Relaxed structures from a DFT study of N on As's site at the Ga core of the perfect 60° dislocation in GaAs (F-43m)

They can include metastable forms and reference structures, such as a clean host or a free molecule. Learned potentials proposed many of the starting structures, and made any amorphous part.

The defect in the dipole's cell (As287Ga288N, charge -1, net moment 1 μB), relaxed in r2SCAN:
576
Lattice="18.9511 -19.7375 -0.8986 22.6495 19.7375 0.508 0 0 16.0337" pbc="T T T"
As 24.835 -0.427 -0.228
As 23.017 -3.706 0.009
Ga 18.337 -2.88 -0.003
Ga 25.324 -2.866 0.011
Ga 23.18 -6.17 0.138
As 16.101 -3.756 0.083
As 20.624 -16.862 0.205
Ga 16.031 -16.029 0.223
Ga 23.009 -16.029 0.205
As 23.182 -13.562 0.233
As 25.605 -10.274 0.228
Ga 20.92 -9.455 0.218
As 20.872 -6.993 0.16
As 27.961 -6.911 0.204
Ga 16.266 -6.197 0.22
As 30.346 -3.415 0.183
As 16.254 -13.584 0.322
Ga 25.548 -12.766 0.25
Ga 18.562 -12.745 0.259
As 18.614 -10.289 0.263
Ga 27.952 -9.432 0.269
Ga 30.304 -5.973 0.278
Ga 14.064 -9.49 0.381
As 14.011 -7.066 0.386
Ga 11.647 -3.02 0.414
As 11.139 -0.646 0.382
As 11.781 -10.297 0.508
Ga 32.873 -2.643 0.454
Ga 9.476 -6.371 0.62
As 7.165 -7.056 0.727
As 9.472 -3.988 0.744
As 40.429 -0.436 0.662
As 33.534 -0.186 0.691
Ga 35.943 0.455 0.695
Ga 32.284 3.835 0.68
As 36.338 2.888 0.783
Ga 5.172 -2.863 0.877
Ga 34.433 7.037 0.942
Ga 1.195 0.438 1.045
As 32.157 6.25 0.994
As 5.706 -0.445 1.072
Ga 8.13 0.329 1.066
As 8.816 2.742 1.137
As 29.996 3.067 1.057
Ga 27.565 7.077 1.238
Ga 29.818 10.273 1.164
Ga 11.357 3.453 1.27
As 11.314 6.005 1.252
Ga 13.65 6.93 1.331
As 13.657 9.453 1.278
As 27.524 9.496 1.259
Ga 25.334 13.587 1.342
Ga 25.453 3.743 1.413
As 18.406 6.158 1.411
As 25.317 6.189 1.352
Ga 20.713 6.985 1.406
As 20.671 9.446 1.378
Ga 16 10.286 1.352
Ga 22.976 10.282 1.353
As 23.029 12.738 1.382
As 16.063 12.779 1.354
Ga 18.426 13.565 1.398
As 25.505 16.038 1.421
As 14.448 -0.543 1.547
As 16.256 2.837 1.467
As 23.217 2.862 1.508
Ga 18.559 3.69 1.495
As 18.627 16.027 1.46
Ga 21 16.865 1.469
Ga 16.678 0.388 1.67
Ga 23.627 0.422 1.734
As 21.369 -0.437 1.751
As 28.278 -0.354 1.787
As 19.521 -3.715 2.023
Ga 21.797 -2.879 1.984
Ga 30.3 0.868 2.045
As 26.607 -3.653 2.057
Ga 14.934 -2.929 2.07
Ga 28.954 -2.761 2.123
As 17.132 -16.873 2.224
Ga 19.488 -16.025 2.204
Ga 22.027 -12.738 2.235
As 22.086 -10.271 2.224
Ga 24.418 -9.454 2.221
As 17.42 -7.014 2.225
As 24.388 -6.977 2.158
Ga 19.698 -6.17 2.156
Ga 26.716 -6.132 2.184
As 19.693 -13.567 2.255
Ga 15.167 -12.731 2.344
As 29.118 -10.312 2.292
Ga 17.479 -9.461 2.273
As 31.478 -6.871 2.31
As 15.196 -10.297 2.372
Ga 12.871 -6.272 2.408
Ga 33.847 -6.073 2.439
As 12.752 -3.858 2.395
Ga 10.639 -9.531 2.534
As 34.005 -3.57 2.478
As 10.614 -7.132 2.595
Ga 36.453 -2.848 2.566
As 36.988 -0.426 2.685
Ga 39.354 0.424 2.674
Ga 6.078 -6.214 2.755
Ga 8.462 -3.097 2.792
Ga 32.603 0.746 2.779
As 6.161 -3.782 2.857
As 33.154 3.108 2.862
Ga 35.447 3.777 2.868
As 35.531 6.205 2.931
As 2.268 -0.416 3.045
Ga 31.021 7.043 3.039
As 9.045 -0.729 3.094
Ga 4.645 0.43 3.075
As 5.192 2.859 3.105
Ga 7.643 3.618 3.136
Ga 28.836 3.877 3.106
As 30.98 9.461 3.118
As 7.755 6.112 3.16
As 28.732 6.285 3.207
Ga 10.136 6.895 3.234
As 12.67 2.707 3.313
As 24.115 9.456 3.349
Ga 12.488 10.333 3.261
Ga 26.397 10.304 3.28
As 26.428 12.74 3.33
Ga 13.15 0.236 3.431
As 26.646 2.915 3.396
Ga 14.991 3.64 3.43
As 14.879 6.127 3.359
As 21.887 6.162 3.415
Ga 17.206 6.974 3.402
Ga 24.166 7.007 3.361
As 17.179 9.454 3.364
Ga 19.51 10.269 3.384
As 19.572 12.734 3.401
Ga 21.902 13.566 3.397
Ga 24.435 16.888 3.442
As 19.771 2.862 3.526
Ga 22.047 3.705 3.497
As 22.1 16.023 3.463
As 17.903 -0.442 3.722
Ga 20.164 0.414 3.715
Ga 27.049 0.496 3.734
As 24.825 -0.429 3.782
As 23.018 -3.706 4.017
Ga 18.338 -2.877 4.006
Ga 25.325 -2.868 4.019
Ga 23.181 -6.17 4.147
As 16.102 -3.752 4.093
As 20.61 -16.857 4.204
Ga 22.999 -16.029 4.207
As 23.178 -13.562 4.239
As 25.602 -10.276 4.236
Ga 20.925 -9.452 4.227
As 20.874 -6.991 4.169
As 27.957 -6.918 4.213
Ga 16.269 -6.193 4.229
As 30.341 -3.429 4.194
Ga 16.105 -16.033 4.273
As 16.268 -13.579 4.331
Ga 25.545 -12.768 4.258
Ga 18.571 -12.74 4.27
As 18.62 -10.285 4.272
Ga 27.949 -9.436 4.278
Ga 30.299 -5.981 4.287
Ga 14.069 -9.481 4.392
As 14.013 -7.059 4.396
Ga 11.647 -3.024 4.42
As 11.139 -0.65 4.387
As 11.787 -10.293 4.516
Ga 32.874 -2.715 4.505
Ga 9.478 -6.377 4.626
As 7.171 -7.077 4.724
As 40.428 -0.43 4.671
As 33.516 -0.299 4.747
Ga 35.921 0.447 4.698
As 9.473 -3.994 4.75
Ga 5.172 -2.866 4.889
As 36.449 2.87 4.85
Ga 32.138 3.964 4.963
Ga 34.448 7.038 4.961
As 5.703 -0.447 5.084
Ga 8.126 0.328 5.075
Ga 1.193 0.442 5.054
As 8.812 2.741 5.146
As 29.913 3.093 5.134
As 32.137 6.349 5.055
Ga 27.579 7.057 5.236
Ga 29.831 10.246 5.152
Ga 11.355 3.453 5.279
As 11.313 6.006 5.26
Ga 13.649 6.931 5.34
As 13.656 9.455 5.285
As 27.534 9.479 5.258
Ga 25.48 3.739 5.402
As 18.408 6.16 5.421
As 25.326 6.183 5.355
Ga 20.717 6.985 5.415
As 20.672 9.447 5.388
Ga 15.997 10.295 5.354
Ga 22.978 10.281 5.363
As 23.029 12.738 5.392
As 16.055 12.791 5.353
Ga 18.422 13.568 5.405
Ga 25.334 13.587 5.351
As 25.503 16.039 5.432
As 16.26 2.839 5.478
As 23.236 2.863 5.508
Ga 18.563 3.692 5.507
As 18.62 16.031 5.466
Ga 20.994 16.87 5.475
As 14.451 -0.54 5.556
Ga 16.681 0.391 5.681
Ga 23.625 0.422 5.745
As 21.368 -0.437 5.761
As 28.278 -0.358 5.788
As 19.522 -3.713 6.032
Ga 21.799 -2.878 5.993
As 26.607 -3.655 6.066
Ga 14.935 -2.926 6.08
Ga 28.954 -2.766 6.132
Ga 30.286 0.883 6.05
Ga 19.517 -16.024 6.229
Ga 22.031 -12.736 6.246
As 22.089 -10.27 6.234
Ga 24.42 -9.453 6.231
As 17.421 -7.012 6.234
As 24.388 -6.977 6.167
Ga 19.7 -6.169 6.165
Ga 26.716 -6.134 6.193
As 17.182 -16.88 6.267
As 19.701 -13.565 6.268
As 29.115 -10.315 6.302
Ga 17.482 -9.458 6.282
As 31.476 -6.88 6.32
Ga 15.177 -12.729 6.352
As 15.199 -10.294 6.381
Ga 12.873 -6.266 6.418
As 12.753 -3.853 6.404
Ga 10.644 -9.527 6.544
Ga 33.851 -6.103 6.464
As 34.015 -3.621 6.517
As 10.617 -7.128 6.604
Ga 36.452 -2.856 6.581
As 36.977 -0.428 6.692
Ga 39.351 0.422 6.686
Ga 6.087 -6.234 6.76
Ga 8.464 -3.1 6.797
Ga 32.578 0.74 6.794
As 6.166 -3.797 6.862
Ga 35.448 3.79 6.874
As 35.538 6.212 6.949
As 33.157 3.099 6.981
As 9.047 -0.731 7.099
As 2.263 -0.412 7.055
Ga 4.64 0.433 7.084
As 5.179 2.863 7.113
Ga 7.635 3.618 7.144
Ga 31.002 7.103 7.09
As 30.973 9.504 7.15
Ga 28.782 3.896 7.165
As 7.751 6.111 7.169
As 28.726 6.303 7.231
Ga 10.133 6.893 7.243
As 12.67 2.708 7.32
Ga 12.485 10.328 7.27
Ga 26.407 10.296 7.281
As 26.432 12.732 7.334
Ga 13.149 0.237 7.438
As 26.615 2.91 7.425
Ga 14.99 3.642 7.437
As 14.878 6.129 7.367
As 21.894 6.161 7.422
Ga 17.204 6.981 7.408
Ga 24.176 7.001 7.369
As 17.175 9.463 7.37
As 24.123 9.451 7.355
Ga 19.508 10.272 7.391
As 19.569 12.737 7.408
Ga 21.899 13.57 7.404
Ga 24.43 16.891 7.45
As 19.786 2.864 7.534
Ga 22.068 3.704 7.505
As 22.094 16.028 7.471
As 17.907 -0.44 7.733
Ga 20.169 0.416 7.728
Ga 27.054 0.493 7.743
As 24.828 -0.431 7.792
As 23.018 -3.706 8.026
Ga 18.34 -2.875 8.015
Ga 25.325 -2.869 8.028
As 16.104 -3.751 8.101
As 20.612 -16.858 8.236
Ga 23 -16.029 8.227
As 25.602 -10.276 8.246
Ga 20.925 -9.452 8.237
As 20.874 -6.991 8.177
As 27.957 -6.918 8.222
Ga 16.27 -6.191 8.239
Ga 23.181 -6.17 8.156
As 30.341 -3.43 8.204
Ga 16.102 -16.034 8.288
As 16.269 -13.58 8.343
As 23.178 -13.562 8.252
Ga 25.545 -12.768 8.268
Ga 18.572 -12.741 8.281
As 18.621 -10.285 8.281
Ga 27.949 -9.437 8.287
Ga 30.299 -5.981 8.295
Ga 14.07 -9.48 8.401
As 14.014 -7.058 8.405
Ga 11.647 -3.022 8.43
As 11.139 -0.647 8.396
As 11.788 -10.291 8.527
Ga 32.876 -2.719 8.52
Ga 9.478 -6.374 8.636
As 7.172 -7.074 8.747
As 40.42 -0.43 8.687
Ga 35.916 0.447 8.707
As 9.473 -3.991 8.76
As 33.512 -0.299 8.759
Ga 5.173 -2.866 8.888
As 36.444 2.871 8.859
Ga 34.449 7.04 8.98
As 5.706 -0.447 9.086
Ga 8.129 0.328 9.08
Ga 1.188 0.442 9.067
Ga 32.137 3.968 9.064
As 32.137 6.354 9.078
As 8.813 2.741 9.151
As 29.909 3.101 9.162
Ga 29.832 10.249 9.193
Ga 11.355 3.453 9.286
As 11.312 6.006 9.268
Ga 13.649 6.931 9.348
Ga 27.575 7.072 9.256
As 13.656 9.453 9.295
As 27.531 9.49 9.275
Ga 25.486 3.738 9.441
As 18.408 6.161 9.425
As 25.328 6.183 9.372
Ga 20.717 6.985 9.42
As 20.672 9.447 9.392
Ga 15.998 10.29 9.371
Ga 22.979 10.281 9.365
As 23.03 12.738 9.395
As 16.057 12.783 9.38
Ga 18.422 13.567 9.417
Ga 25.336 13.584 9.354
As 25.505 16.037 9.434
As 16.259 2.839 9.483
As 23.242 2.864 9.531
Ga 18.563 3.693 9.509
As 18.619 16.03 9.481
Ga 20.992 16.87 9.488
As 14.449 -0.54 9.564
Ga 16.679 0.39 9.688
As 21.379 -0.434 9.774
As 28.287 -0.355 9.798
Ga 23.641 0.423 9.762
As 19.524 -3.713 10.041
Ga 21.8 -2.877 10.002
As 26.608 -3.653 10.076
Ga 14.934 -2.927 10.088
Ga 28.955 -2.763 10.142
Ga 30.297 0.886 10.065
As 22.086 -10.271 10.244
Ga 24.418 -9.454 10.24
As 17.422 -7.012 10.243
As 24.388 -6.977 10.176
Ga 19.7 -6.169 10.174
Ga 26.715 -6.132 10.201
As 17.134 -16.876 10.306
Ga 19.488 -16.027 10.253
As 19.693 -13.568 10.281
Ga 22.027 -12.738 10.258
As 29.117 -10.313 10.311
Ga 17.481 -9.46 10.291
As 31.477 -6.875 10.331
Ga 15.169 -12.731 10.36
As 15.197 -10.296 10.39
Ga 12.872 -6.268 10.428
As 12.753 -3.854 10.414
Ga 33.848 -6.086 10.484
As 34.005 -3.592 10.549
Ga 10.641 -9.526 10.554
As 10.615 -7.127 10.613
Ga 36.447 -2.85 10.594
As 36.963 -0.423 10.709
Ga 39.337 0.423 10.701
Ga 6.079 -6.215 10.768
Ga 8.463 -3.096 10.806
Ga 32.59 0.751 10.812
As 6.162 -3.782 10.869
Ga 35.436 3.776 10.885
As 35.534 6.205 10.965
As 9.048 -0.728 11.107
As 2.27 -0.417 11.06
Ga 4.646 0.43 11.09
As 5.192 2.86 11.121
As 33.147 3.107 11.09
Ga 31.022 7.055 11.136
Ga 7.644 3.618 11.152
Ga 28.825 3.915 11.201
As 7.755 6.111 11.177
As 28.725 6.316 11.249
As 30.983 9.47 11.179
As 12.67 2.708 11.328
Ga 10.136 6.894 11.252
Ga 12.487 10.331 11.28
Ga 26.398 10.303 11.293
As 26.429 12.739 11.343
Ga 13.149 0.238 11.446
Ga 14.991 3.641 11.444
As 14.879 6.128 11.375
As 21.888 6.162 11.429
Ga 17.207 6.974 11.417
Ga 24.168 7.006 11.376
As 17.179 9.453 11.38
As 24.116 9.456 11.363
Ga 19.511 10.268 11.398
As 19.573 12.733 11.416
Ga 21.903 13.565 11.41
As 19.774 2.862 11.539
As 26.654 2.921 11.459
Ga 22.051 3.705 11.511
As 22.1 16.023 11.476
Ga 24.435 16.887 11.455
As 17.903 -0.443 11.739
Ga 20.164 0.414 11.733
As 24.858 -0.419 11.81
Ga 27.093 0.504 11.772
As 23.022 -3.703 12.035
Ga 18.338 -2.878 12.023
Ga 25.329 -2.862 12.038
As 16.102 -3.753 12.11
As 20.625 -16.863 12.234
Ga 23.009 -16.029 12.23
Ga 20.92 -9.454 12.247
As 20.873 -6.992 12.186
As 27.959 -6.913 12.23
Ga 16.268 -6.194 12.247
Ga 23.182 -6.168 12.165
As 30.342 -3.42 12.216
Ga 16.028 -16.037 12.335
As 23.182 -13.562 12.259
Ga 25.548 -12.766 12.276
Ga 18.561 -12.747 12.293
As 18.614 -10.29 12.291
As 25.604 -10.275 12.254
Ga 27.951 -9.433 12.296
Ga 30.301 -5.974 12.304
As 16.252 -13.589 12.354
Ga 14.069 -9.482 12.411
As 14.014 -7.06 12.414
Ga 11.647 -3.02 12.438
As 11.139 -0.646 12.405
As 11.786 -10.284 12.536
Ga 9.476 -6.371 12.644
Ga 32.865 -2.666 12.56
As 7.166 -7.058 12.747
As 40.43 -0.437 12.686
Ga 35.888 0.455 12.718
As 9.473 -3.988 12.768
As 33.47 -0.204 12.841
Ga 5.172 -2.862 12.901
As 36.333 2.879 12.928
Ga 34.447 7.053 12.995
As 5.707 -0.445 13.096
Ga 8.131 0.328 13.09
Ga 1.195 0.437 13.071
As 32.165 6.292 13.133
As 8.816 2.742 13.161
As 29.966 3.152 13.212
Ga 29.82 10.271 13.185
Ga 11.357 3.453 13.295
Ga 32.263 3.881 13.317
As 11.314 6.006 13.277
Ga 27.566 7.075 13.271
As 13.657 9.453 13.303
As 27.525 9.495 13.283
Ga 25.459 3.743 13.437
As 18.406 6.158 13.435
As 25.317 6.188 13.378
Ga 13.65 6.93 13.356
Ga 20.714 6.985 13.429
As 20.671 9.446 13.402
Ga 16 10.285 13.376
Ga 22.976 10.282 13.376
As 23.03 12.738 13.405
As 16.063 12.777 13.383
Ga 18.426 13.564 13.424
Ga 25.334 13.587 13.365
As 25.505 16.038 13.445
As 16.257 2.838 13.492
As 23.222 2.861 13.529
Ga 18.56 3.691 13.519
As 18.627 16.026 13.484
Ga 21 16.864 13.492
As 14.448 -0.541 13.572
Ga 16.678 0.39 13.696
As 21.369 -0.44 13.777
As 28.358 -0.323 13.834
Ga 23.628 0.42 13.761
As 19.519 -3.721 14.048
Ga 21.795 -2.883 14.009
As 26.615 -3.639 14.084
Ga 14.934 -2.926 14.096
Ga 19.511 -16.025 14.245
Ga 24.421 -9.449 14.248
As 24.392 -6.971 14.184
Ga 19.692 -6.179 14.182
Ga 26.72 -6.122 14.209
Ga 28.963 -2.749 14.156
Ga 30.325 0.984 14.213
As 17.17 -16.888 14.283
As 19.699 -13.567 14.285
Ga 22.031 -12.736 14.263
As 22.089 -10.269 14.251
As 29.118 -10.313 14.319
Ga 17.46 -9.482 14.299
As 17.412 -7.029 14.251
As 31.478 -6.875 14.337
Ga 15.126 -12.785 14.369
As 15.172 -10.335 14.397
Ga 12.872 -6.265 14.435
As 12.752 -3.852 14.422
Ga 33.852 -6.098 14.481
As 34.027 -3.609 14.531
Ga 10.641 -9.519 14.563
As 10.616 -7.121 14.622
Ga 36.465 -2.85 14.596
As 36.978 -0.425 14.701
Ga 39.35 0.412 14.698
Ga 6.078 -6.215 14.778
Ga 8.463 -3.096 14.816
As 6.162 -3.783 14.88
Ga 32.666 1.144 14.876
Ga 35.055 3.682 14.905
N 33.128 3.136 14.972
As 35.472 6.125 14.966
As 9.048 -0.728 15.118
As 2.27 -0.417 15.069
Ga 4.646 0.432 15.099
As 5.192 2.861 15.13
Ga 31.007 7.122 15.112
Ga 7.644 3.618 15.161
Ga 28.757 3.914 15.192
As 7.756 6.112 15.186
As 30.969 9.519 15.171
As 12.67 2.707 15.337
As 28.724 6.321 15.256
Ga 10.137 6.895 15.26
Ga 12.487 10.331 15.287
Ga 26.397 10.305 15.304
As 26.6 2.914 15.45
As 14.879 6.127 15.384
As 21.885 6.161 15.439
Ga 17.206 6.974 15.426
Ga 24.164 7.008 15.386
As 17.179 9.454 15.389
As 24.115 9.457 15.373
Ga 19.51 10.268 15.408
As 19.574 12.733 15.425
As 26.428 12.74 15.353
Ga 21.903 13.566 15.421
Ga 13.149 0.237 15.455
As 19.772 2.861 15.548
Ga 14.99 3.64 15.453
Ga 22.048 3.705 15.519
As 22.1 16.023 15.486
Ga 24.435 16.887 15.465
As 17.902 -0.444 15.747
Ga 20.163 0.413 15.74
Ga 27.062 0.498 15.76
